DFT results

According to r²SCAN, DyFe2Ge2 [I4/mmm] has an energy of formation of -0.5 eV/atom.